DFT results

r²SCAN+U predicts that monoclinic NiZnAgF6 in C2/c has a maximum phonon frequency of 492 cm^-1, a highest zone-center longitudinal optical phonon frequency of 492 cm^-1, a ⟨ωph⟩ of 253 cm^-1, a Debye temperature from the mean phonon frequency of 486 K, a largest phonon DOS gap of 0 cm^-1 and a zero-point energy of 47.1 meV atom⁻¹.
r2SCAN meta-GGA predicts that monoclinic NbSr2N3 in C2/c has a maximum phonon frequency of 916 cm^-1, a highest zone-center longitudinal optical phonon frequency of 916 cm^-1, a ⟨ωph⟩ of 305 cm^-1, a Debye temperature from the mean phonon frequency of 585 K, a largest phonon DOS gap of 122 cm^-1 and a zero-point energy of 56.8 meV atom⁻¹.
r2SCAN meta-GGA predicts that monoclinic dibarium trisilicate (Ba2Si3O8) in P21 has a maximum phonon frequency of 1163 cm^-1, a ⟨ωph⟩ of 452 cm^-1, a Debye temperature from the mean phonon frequency of 867 K, a largest phonon DOS gap of 139 cm^-1, a zero-point energy of 84.0 meV atom⁻¹ and a specific heat at constant volume at 298 K of 0.453 kJ/(kg K).
r2SCAN meta-GGA gives orthorhombic magnesium heptaboride (MgB7) in Imma a maximum phonon frequency of 1035 cm^-1, a ⟨ωph⟩ of 643 cm^-1, a Debye temperature from the mean phonon frequency of 1234 K, a largest phonon DOS gap of 0 cm^-1, a zero-point energy of 119.6 meV atom⁻¹ and a specific heat at constant volume at 298 K of 0.979 kJ/(kg K).
r2SCAN meta-GGA gives monoclinic Mg4NF5 in C2/m a maximum phonon frequency of 707 cm^-1, a highest zone-center longitudinal optical phonon frequency of 706 cm^-1, a ⟨ωph⟩ of 330 cm^-1, a Debye temperature from the mean phonon frequency of 632 K, a largest phonon DOS gap of 0 cm^-1 and a zero-point energy of 61.3 meV atom⁻¹.
r²SCAN+U gives SrV6O11 in Cmcm (remark: has imaginary modes; may be too low, without LO-TO splitting) a maximum phonon frequency of 766 cm^-1.
r2SCAN meta-GGA predicts that Er2(C2O4)(HPO3)2·4H2O in P-1 has a maximum phonon frequency of 3701 cm^-1, a highest zone-center longitudinal optical phonon frequency of 3701 cm^-1, a ⟨ωph⟩ of 876 cm^-1, a Debye temperature from the mean phonon frequency of 1680 K, a largest phonon DOS gap of 822 cm^-1 and a zero-point energy of 162.9 meV atom⁻¹.
r2SCAN meta-GGA predicts that triclinic YO2 in P-1 has a maximum phonon frequency of 1161 cm^-1, a ⟨ωph⟩ of 328 cm^-1, a Debye temperature from the mean phonon frequency of 630 K, a largest phonon DOS gap of 535 cm^-1, a zero-point energy of 61.0 meV atom⁻¹ and a specific heat at constant volume at 298 K of 0.496 kJ/(kg K).
r²SCAN+rVV10 gives hexagonal C9H14AgN5S3 in P63/m a maximum phonon frequency of 3290 cm^-1, a ⟨ωph⟩ of 1118 cm^-1, a Debye temperature from the mean phonon frequency of 2144 K, a largest phonon DOS gap of 984 cm^-1, a zero-point energy of 207.9 meV atom⁻¹ and a specific heat at constant volume at 298 K of 0.815 kJ/(kg K).
r2SCAN meta-GGA predicts that monoclinic Pt3Si in C2/m has a maximum phonon frequency of 411 cm^-1, a ⟨ωph⟩ of 161 cm^-1, a Debye temperature from the mean phonon frequency of 309 K, a largest phonon DOS gap of 99 cm^-1, a zero-point energy of 30.0 meV atom⁻¹ and a specific heat at constant volume at 298 K of 0.152 kJ/(kg K).
r²SCAN+U predicts that orthorhombic Na2UO5B in Cmcm has a maximum phonon frequency of 1428 cm^-1, a highest zone-center longitudinal optical phonon frequency of 1428 cm^-1, a ⟨ωph⟩ of 388 cm^-1, a Debye temperature from the mean phonon frequency of 744 K, a largest phonon DOS gap of 213 cm^-1 and a zero-point energy of 72.1 meV atom⁻¹.
r²SCAN+U predicts that monoclinic TaFeSr2O6 in P21/c has a maximum phonon frequency of 838 cm^-1, a ⟨ωph⟩ of 311 cm^-1, a Debye temperature from the mean phonon frequency of 597 K, a largest phonon DOS gap of 108 cm^-1, a zero-point energy of 57.9 meV atom⁻¹ and a specific heat at constant volume at 298 K of 0.397 kJ/(kg K).
r2SCAN meta-GGA gives SrBiO3 in R-3c (remark: has imaginary modes; may be too low, without LO-TO splitting) a maximum phonon frequency of 494 cm^-1.
r2SCAN meta-GGA predicts that monoclinic Hf3Ca2O8 in C2/m has a maximum phonon frequency of 680 cm^-1, a highest zone-center longitudinal optical phonon frequency of 674 cm^-1, a ⟨ωph⟩ of 341 cm^-1, a Debye temperature from the mean phonon frequency of 653 K, a largest phonon DOS gap of 0 cm^-1 and a zero-point energy of 63.3 meV atom⁻¹.
r²SCAN+U+rVV10 gives CsFeI3 in C2/c a maximum phonon frequency of 182 cm^-1, a highest zone-center longitudinal optical phonon frequency of 182 cm^-1, a ⟨ωph⟩ of 77 cm^-1, a Debye temperature from the mean phonon frequency of 147 K, a largest phonon DOS gap of 12 cm^-1 and a zero-point energy of 14.3 meV atom⁻¹.
r²SCAN+U gives spinel magnesium manganite in I41/amd a maximum phonon frequency of 722 cm^-1, a highest zone-center longitudinal optical phonon frequency of 722 cm^-1, a ⟨ωph⟩ of 385 cm^-1, a Debye temperature from the mean phonon frequency of 738 K, a largest phonon DOS gap of 0 cm^-1 and a zero-point energy of 71.5 meV atom⁻¹.
r²SCAN+U+rVV10 predicts that NH4FePO4·H2O in Pc has a maximum phonon frequency of 3576 cm^-1 and a highest zone-center longitudinal optical phonon frequency of 3576 cm^-1.
r2SCAN meta-GGA predicts that orthorhombic VCdNaO4 in Cmcm has a maximum phonon frequency of 960 cm^-1, a highest zone-center longitudinal optical phonon frequency of 960 cm^-1, a ⟨ωph⟩ of 340 cm^-1, a Debye temperature from the mean phonon frequency of 652 K, a largest phonon DOS gap of 265 cm^-1 and a zero-point energy of 63.2 meV atom⁻¹.
r²SCAN+rVV10 predicts that triclinic PbCs2O2 in P-1 has a maximum phonon frequency of 525 cm^-1, a highest zone-center longitudinal optical phonon frequency of 525 cm^-1, a ⟨ωph⟩ of 165 cm^-1, a Debye temperature from the mean phonon frequency of 317 K, a largest phonon DOS gap of 25 cm^-1 and a zero-point energy of 30.7 meV atom⁻¹.
r2SCAN meta-GGA gives Cu2Ge3O8 in C2/m a maximum phonon frequency of 750 cm^-1, a ⟨ωph⟩ of 400 cm^-1, a Debye temperature from the mean phonon frequency of 768 K, a largest phonon DOS gap of 0 cm^-1, a zero-point energy of 74.5 meV atom⁻¹ and a specific heat at constant volume at 298 K of 0.496 kJ/(kg K).
r2SCAN meta-GGA predicts that trigonal RhCaF6 in P312 has a maximum phonon frequency of 661 cm^-1, a highest zone-center longitudinal optical phonon frequency of 660 cm^-1, a ⟨ωph⟩ of 276 cm^-1, a Debye temperature from the mean phonon frequency of 529 K, a largest phonon DOS gap of 92 cm^-1 and a zero-point energy of 51.3 meV atom⁻¹.
r2SCAN meta-GGA gives BaSr3Ge2 in Pmc21 a maximum phonon frequency of 166 cm^-1, a highest zone-center longitudinal optical phonon frequency of 166 cm^-1, a ⟨ωph⟩ of 96 cm^-1, a Debye temperature from the mean phonon frequency of 184 K, a largest phonon DOS gap of 0 cm^-1 and a zero-point energy of 17.9 meV atom⁻¹.
r²SCAN+rVV10 predicts that B1 scandium antimonide has a maximum phonon frequency of 247 cm^-1, a ⟨ωph⟩ of 154 cm^-1, a Debye temperature from the mean phonon frequency of 296 K, a largest phonon DOS gap of 25 cm^-1, a zero-point energy of 28.7 meV atom⁻¹ and a specific heat at constant volume at 298 K of 0.284 kJ/(kg K).
r²SCAN+U predicts that triclinic V4CoCuO12 in P1 has a maximum phonon frequency of 1016 cm^-1, a highest zone-center longitudinal optical phonon frequency of 1013 cm^-1, a ⟨ωph⟩ of 394 cm^-1, a Debye temperature from the mean phonon frequency of 756 K, a largest phonon DOS gap of 66 cm^-1 and a zero-point energy of 73.3 meV atom⁻¹.
r2SCAN meta-GGA gives K2Ti4O9 in C2/m a maximum phonon frequency of 955 cm^-1, a highest zone-center longitudinal optical phonon frequency of 955 cm^-1, a ⟨ωph⟩ of 363 cm^-1, a Debye temperature from the mean phonon frequency of 696 K, a largest phonon DOS gap of 0 cm^-1 and a zero-point energy of 67.5 meV atom⁻¹.
r²SCAN+U gives orthorhombic V2SrO5 in Pmmn a maximum phonon frequency of 1006 cm^-1, a highest zone-center longitudinal optical phonon frequency of 1004 cm^-1, a ⟨ωph⟩ of 382 cm^-1, a Debye temperature from the mean phonon frequency of 733 K, a largest phonon DOS gap of 156 cm^-1 and a zero-point energy of 71.1 meV atom⁻¹.
r²SCAN+U gives orthorhombic CrLa2SbO7 in Imma a maximum phonon frequency of 726 cm^-1, a ⟨ωph⟩ of 339 cm^-1, a Debye temperature from the mean phonon frequency of 651 K, a largest phonon DOS gap of 0 cm^-1, a zero-point energy of 63.1 meV atom⁻¹ and a specific heat at constant volume at 298 K of 0.382 kJ/(kg K).
r2SCAN meta-GGA predicts that M'-type terbium tantalate has a maximum phonon frequency of 832 cm^-1, a highest zone-center longitudinal optical phonon frequency of 832 cm^-1, a ⟨ωph⟩ of 361 cm^-1, a Debye temperature from the mean phonon frequency of 693 K, a largest phonon DOS gap of 0 cm^-1 and a zero-point energy of 67.2 meV atom⁻¹.
r²SCAN+U predicts that NaFeO2 in P41212 has a maximum phonon frequency of 745 cm^-1, a ⟨ωph⟩ of 324 cm^-1, a Debye temperature from the mean phonon frequency of 622 K, a largest phonon DOS gap of 109 cm^-1, a zero-point energy of 60.3 meV atom⁻¹ and a specific heat at constant volume at 298 K of 0.716 kJ/(kg K).
r2SCAN meta-GGA predicts that trigonal cadmium hexacyanoosmate(II) (Cd2Os(CN)6) in P-31m has a maximum phonon frequency of 2169 cm^-1, a ⟨ωph⟩ of 546 cm^-1, a Debye temperature from the mean phonon frequency of 1047 K, a largest phonon DOS gap of 1429 cm^-1, a zero-point energy of 101.5 meV atom⁻¹ and a specific heat at constant volume at 298 K of 0.457 kJ/(kg K).
r2SCAN meta-GGA predicts that cubic InBaO3 in Pm-3m (remark: has imaginary modes; may be too low, without LO-TO splitting) has a maximum phonon frequency of 658 cm^-1.
In experiments on La2CuO4 (Cmce), the Debye temperature is 460 K (calorimetric, nominal oxygen content, low-temperature specific heat). r2SCAN meta-GGA gives T′-lanthanum cuprate a maximum phonon frequency of 566 cm^-1, a highest zone-center longitudinal optical phonon frequency of 541 cm^-1, a ⟨ωph⟩ of 268 cm^-1, a Debye temperature from the mean phonon frequency of 515 K, a largest phonon DOS gap of 0 cm^-1 and a zero-point energy of 49.9 meV atom⁻¹.